LC-ωPBE-D3(BJ)/SMD//B3LYP-D4 run on Si etch reaction in which HF2⁻(aq) accompanied by NH4⁺(aq) cleaves the Si-Si bond of the model cluster SiHF2-SiH3, 3 further explicit waters, etchant at 1 mol/L, its parts already together, associative path (remark: this method missed its lab check; in ωB97M-V/SMD it lies below a neighboring minimum, so is no barrier from that side) finished: Gibbs energy of the fourth transition state relative to the separated reactants (2 H transfers, 25 °C) = 46.6 kJ/mol